Computed values

At the r²SCAN+rVV10 with HSE06 band edges level, a substitutional fluorine impurity at the selenium site (F_{Se}) in GeSe2 in Fdd2 (site 16b, x/a = 0.06, y/b = 0.13, z/c = 0.67) shows a FWHM at 300 K of the luminescence from hole capture by a centre of charge 0 of 0.46 eV.
At the r²SCAN+rVV10 with HSE06 band edges level, a substitutional lithium impurity at the zinc site (Li_{Zn}) in ZnIn2TeSe3 in P1 (remark: further charges may be stable) shows an unpaired-electron count n_unp at a net charge of 0 of 1 and an unpaired-electron count n_unp at a net charge of -1 of 0.00.
According to DFT-r2SCAN, a (001)-oriented surface of Sr3Cu2Fe2O5S2 in I4/mmm (a half layer of Cu termination above S) has a surface energy γ of 0.90 J/m^2.
At the PBE0 level, a carbon–lanthanum defect pair (C_{Al}–La_{Al}) in alpha-Al2O3 in R-3c (remark: C_Al–La_Al(+3) may not be converged; the host may rearrange around C_Al–La_Al(+3)) shows an E_bind (C_{Al}^{+2} + La_{Al}^{+1} -> (C_{Al}-La_{Al})^{+3}, energy cost of separating the pair) of 0.58 eV.
According to r²SCAN with HSE06 band edges, a substitutional dysprosium impurity at the zinc site (Dy_{Zn}) in Zn3BeSe4 in I-42m (Wyckoff position 2a at (0, 0, 0), chemical potentials most favourable to the defect) (remark: further charges may be stable) has a charge-state +1 formation energy (EF at the VB maximum) of -0.09 eV, a charge-state -1 formation energy (EF at the VB maximum) of 5.46 eV, a charge-state -2 formation energy (EF at the VB maximum) of 9.17 eV and a charge-state -3 formation energy (EF at the VB maximum) of 12.17 eV.
At the DFT-r2SCAN level, a (112)-oriented surface of defect-spinel Al2S3 (a half layer of AlS2 termination above AlS2 and S) shows an outward displacement of the outermost Al atoms relative to the slab centre of -0.45 Å.
At the DFT-r2SCAN level, a (110)-oriented surface of melilite-type Ca2ZnSi2O7 (SiO termination above 2 O, from the bulk band edges) shows an ionization energy of 6.63 eV.
According to r²SCAN+rVV10 with HSE06 band edges, a substitutional oxygen impurity at the sulfur site (O_{S}) in Nb2PS10 in P2_12_12 (growth environment most conducive to this defect, lattice site 4c (0.19, 0.72, 0.07)) has a formation energy with the Fermi level at midgap of 0.60 eV.